Computed values

PBEsol predicts that the BaInPd (10-10) surface [No. 189] (film thickness 6.7 Å) has a work function of 2.3 eV. LDA gives Hf substituting for Zr in ZrAu2Al [Fm-3m] (1 in 8) a density of states within about 0.4 eV of the Fermi level of 0.358 states/eV per atom. r²SCAN gives the (100) surface of Si2C [I-4m2] (4.9 Å film) a work function of 5.2 eV. EAM (force field) predicts that the PdTa3 (100) surface [No. 65] (film thickness 8.6 Å) has a surface energy of 2.2 J/m2. HSE06 gives a (100)-oriented film of GeO4Ti (ca. 9 Å thick, in the ordered crystal's own setting) a theoretical smallest direct gap of 4.423 eV. LDA gives the RhSbZn (110) surface [No. 216] (film thickness 8.6 Å) (remark: doubtful: it includes the strain energy of another functional's geometry) a surface energy of 1.2 J/m2. rMS-RPBEl predicts that a Ge-on-Ga substitution (Ge_{Ga}) in GaNi2O4 [No. 141] (substituted fraction x = 1/4) (remark: doubtful: it includes the strain energy of another functional's geometry) has a substitution energy of 0.0 eV. PET-OMAD-S (machine-learned potential) predicts that the AgPt4 (110) surface [No. 87] (film thickness 13.3 Å) has a surface energy of 2.3 J/m2. rSCAN predicts that Al2AsCuSe2 [No. 22] has a mean electron mass of 0.20 m_e. HSE06 predicts that the Co6Ru (10-11) surface [No. 148] (film thickness 8.3 Å) (remark: doubtful: it includes the strain energy of another functional's geometry) has a surface energy of 2.2 J/m2. r²SCAN predicts that Pd3Se [No. 1] has a lattice constant a of 4.891 Å, a lattice constant b of 7.624 Å and a lattice constant c of 7.624 Å. r²SCAN+D3(BJ)+SOC predicts that Ag3Li2Lu [No. 164] (remark: doubtful: it includes the strain energy of another functional's geometry) has an energy of mixing from LuAg5 and LuLi5 in the C2/m structure of -139.9 meV/atom.